DFT results

RPBE//rev-vdW-DF2 predicts that Al(CH<sub>3</sub>)<sub>3</sub> on the Al/Rh-terminated (110) surface of RhAl at an initial CH<sub>3</sub> coverage of 7.9 nm⁻² (periodic surface cell of 1.01 square nanometres) (remark: the same calculation in rev-vdW-DF2 missed its lab check on clean surfaces; an adsorbed state may be short-lived; it binds differently on the clean surface) has a change in adsorbate binding energy from the clean surface (positive = weakened, negative = strengthened) of 0.59 eV.

r2SCAN+rVV10 predicts that a shorted capacitor of polar (Pca21) Hf0.5Zr0.5O2 (001) on Ti-ended TiN(111) and under Al(111) (8 cation planes thick, ordered alloy, rock-salt TiN and fcc Al strained to fit the film, abrupt single-domain model, polarization counted from cubic fluorite, polarized toward the top interface, planes counted from the interface that the polarization points away from) (remark: not checked against measurements; the top electrode is strained by up to 6.9%; an electrode reconstructed) has a mean cation Bader charge q<sub>Bader</sub> in cation plane 7 of 2.67 e and a mean cation Bader charge q<sub>Bader</sub> in cation plane 8 of 2.28 e.

r²SCAN predicts that an O atom (neighbours Ga at 1.80 Å (which has 4 O), Ga at 1.81 Å (4 O), Ga at 2.00 Å (4 O); 2.34 Å from the defect) at interstitial H (charge -1; as H on metal; nearest metals Ga at 1.6 Å, Zn at 1.8 Å, Ga at 2.8 Å, Ga at 2.9 Å and Ga at 3.0 Å) in non-crystalline In–Ga–Zn oxide with [In]:[Ga]:[Zn] = 1:4:1 (remark: such values missed their lab check; a learned potential made the glass; usually not the lowest form at this charge) has a nuclear quadrupole coupling constant C_Q of ¹⁷O of 5.82 MHz and a quadrupolar asymmetry parameter η<sub>Q</sub> of 0.68.

r²SCAN predicts that a freestanding (001) thin film (t = 4.12 nm) of NbAs in I4<sub>1</sub>md, no. 109 (28-atomic-layer slab, asymmetrically terminated, topmost layer Nb) (remark: not checked against measurements; magnetic here, unlike the bulk, perhaps spuriously) has an energy ΔE above the bulk crystalline phase (T = 0 K) of 0.106 eV atom⁻¹ and an excess energy per unit nominal surface area at 0 K of 1.97 J m⁻².

harmonic transition-state theory on rev-vdW-DF2 predicts that the reaction Hf(N(CH3)2)2Cp(NH)* → Hf(N(CH3)2)2(Cp)* + NH* on Hf/N-terminated HfN(100) (remark: this method missed its lab check on barriers; the barrier may be far too high, as the path may not begin at the reactant's lowest pose; only an estimate, as no saddle converged) has a log10 of the rate constant of the forward reaction in s⁻¹ at 200 °C of -5.4, a log10 of the rate constant of the forward reaction in s⁻¹ at 300 °C of -2.2, a log10 of the rate constant of the forward reaction in s⁻¹ at 400 °C of 0.1 and a common logarithm of the rate constant of the back reaction in s⁻¹ per site, at 300 °C and unit coverages of 9.0.

r²SCAN predicts that one He atom captured by the Co monovacancy in CoSi<sub>2</sub> in Fm-3m, no. 225 (helium with 8 Si and 5 Co in its coordination shell) has an energy quantum of the softest of the three localised helium vibrations with the host held fixed of 80 meV, a He vibrational energy ħω (middle of three modes, frozen host lattice) of 90 meV and a highest He vibrational frequency ħω in the rigid-lattice approximation of 90 meV.

r²SCAN predicts that a Ge dangling bond (backed by three O) with added Cl near the interface of nitrided GeO2 on Ge(001) (5.1 Å from interface 1 on the amorphous GeO<sub>2</sub> side) (remark: one site in one model; the defect moves or rebonds away from this site; the site was built around H, so may be tight; a lower structure may be missing; not checked against measurements) has a ΔE<sub>pass</sub> (molecular Cl<sub>2</sub> reference, E<sub>F</sub> at Ge midgap, negative if exothermic) of -2.51 eV and a HCl passivation energy E<sub>pass</sub> with 1/2 H<sub>2</sub> evolved (E<sub>F</sub> = E<sub>v</sub> + E<sub>g</sub>/2 of Ge, exothermic if negative) of -1.54 eV.

transition-state theory on HSE06-D3(BJ)//r2SCAN+rVV10 predicts that the ligand transfer O* + BF3 → O-BF2* + F*, which hands F to a top Si atom (originally bonded to 4 O) on amorphous SiO<sub>2</sub> bearing 1.4 free OH groups per nm² (in-plane supercell area: 1.45 nm2) (remark: not checked against measurements; one patch of a glass that a learned potential made; the site is in a strained three-membered ring; the surface is metastable, as it has a lower form) has a log10 of the rate per vacant site in s⁻¹ for barrier crossing from the gas phase, 1 Torr and 150 °C of 2.2, a log10 of the rate per vacant site in s⁻¹ for barrier crossing from the gas phase, 1 Torr and 250 °C of 2.0, a log10 of the rate per vacant site in s⁻¹ for barrier crossing from the gas phase, 1 Torr and 350 °C of 1.8, a log10 of the kinetic constant in s⁻¹ for the adsorbed molecule passing over the barrier at 150 °C of 8.4, a log10 of the kinetic constant in s⁻¹ for the adsorbed molecule passing over the barrier at 250 °C of 9.1 and a log10 of the kinetic constant in s⁻¹ for the adsorbed molecule passing over the barrier at 350 °C of 9.6.

r²SCAN gives the nitrogen interstitial in ordered Hf<sub>0.5</sub>Zr<sub>0.5</sub>O<sub>2</sub> in Pc, no. 7 (total magnetic moment 0 μB for q = -1 and 1 μB for q = -2) (remark: one charge is never the lowest (negative U); the host also self-traps holes; from an extrapolated curve; such barriers missed their lab check, and real ones can be far lower) a hole capture barrier from Marcus theory (initial charge state -2) of 0.02 eV.

DD-r2SCAN + one-dimensional multiphonon theory with HSE06 coupling predicts that a sulfur–vacancy defect pair (S<sub>C</sub>–V<sub>Si</sub>) in 4H-SiC in P6<sub>3</sub>mc, no. 186 (hk pair with h on the C sublattice and k on the Si sublattice, net magnetic moment 2 μB when the charge is 0 and 1 μB when it is -1) (remark: the spin is unsure; from an extrapolated curve; other routes probably dominate; such values missed their lab check badly, and real capture can be far faster) has a direct nonradiative multiphonon hole capture cross section at T = 300 K, initial charge state -1 of 1.8e-23 cm².

r²SCAN gives diffusion of the interstitial H along the coincidence interface of Si-terminated NiSi2(111) with Ta-terminated WC-type TaN(0001) (matched at 7:12 surface cells, rotated by 10.9°, TaN strained by -1% and -1%) (remark: this method missed its lab check; an idealized interface) a ΔE<sub>seg</sub> (reference: same defect in bulk NiSi<sub>2</sub>, negative = segregation favored) of -1.95 eV.

r²SCAN predicts that a phosphorus–phosphorus defect pair (P<sub>Ge</sub>–P<sub>Ge</sub>) in diamond-cubic Ge (total magnetic moment 0 μB for q = +2 and 1 μB for q = +1) (remark: the pair isn't bound at some charges; one charge would lose its carrier to a band; from an extrapolated curve; such values missed their lab check) has a Franck–Condon shift d<sub>FC</sub> in charge state +1, from the geometry of charge state +2 of 0.29 eV and a dimensionless Huang–Rhys coupling constant S for the defect relaxing in charge state +1 from its charge +2 geometry of 20.